Within r2SCAN meta-GGA, Ba3Ca3BiSb2H3 [R32] is found to have a volume per atom of 28.9 Å3/atom.